First-principles data

## Sm-Rh-Cu compound Sm4RhCu3 [Pmm2, No. 25]
r2SCAN meta-GGA results
density: 8.27 g/cm³
energy above competing phases: 8 meV/atom
states at Fermi level: 0.70 per eV per atom